Computed values

Crystal; Symmetry; System; Method; Remark; Result
5-layer stack of WS2 in AbA BaB CbC BaB AbA stacking; -; stacking listed bottom to top, anions in uppercase; rev-vdW-DF2 with spin-orbit coupling; not checked against measurements; "Γ-point valence band edge referenced to the upper vacuum level -5.377 eV; layer-projected weight of the valence band maximum (VBM) on layer 1 from the bottom 6 %; layer-projected weight of the valence band maximum (VBM) on layer 2 from the bottom 27 %; layer-projected weight of the valence band maximum (VBM) on layer 3 from the bottom 34 %; layer-projected weight of the valence band maximum (VBM) on layer 4 from the bottom 27 %; layer-projected weight of the valence band maximum (VBM) on layer 5 from the bottom 6 %"
HfZrO4; Pc; Si on Hf's site, polar orthorhombic phase, Hf and Zr in alternate (001) planes, charge -1, spin 1/2, about C1 symmetry, nucleus: O with 1 Si at 1.67 Å, 1 Hf at 2.17 Å and 1 Zr at 2.24 Å, 1.67 Å from the atom with the most spin; DD-PBE0 on HSE06 geometries; -; "¹⁷O isotropic hyperfine coupling constant -66.5 MHz; ¹⁷O anisotropic hfi parameter (A∥ − a)/2 -10.6 MHz; spin density integrated over the atom's Voronoi cell 0.066 electrons"